According to rev-vdW-DF2, CH$_3$C(O)CHC(CH$_2$)O adsorbed on the Ir (100) facet has a shortest C–Ir bond length between adsorbate and surface of 2.12 Å, a shortest O–Ir bond length between adsorbate and surface of 2.12 Å, a d$_{max}$(C-C) within the adsorbate of 1.52 Å and a r$_{max}$(C–O), adsorbate-internal bonds of 1.42 Å.

According to r2SCAN+rVV10, TMSCl on clean IrO$_2$(110) (undissociated, 0.83 molecules/nm²) (remark: the thin slab distorts; at best metastable, as a reacted form is lower in r2SCAN+rVV10) has a shortest bond from adsorbate C to surface Ir of 2.45 Å, a shortest bond from adsorbate Cl to surface Ir of 2.42 Å, a shortest bond from adsorbate H to surface Ir of 1.90 Å, a maximum change in Si–Cl bond length upon adsorption of 0.075 Å, a maximum change in C–H bond length upon adsorption of 0.048 Å and a maximum change in Si–C bond length upon adsorption of -0.020 Å.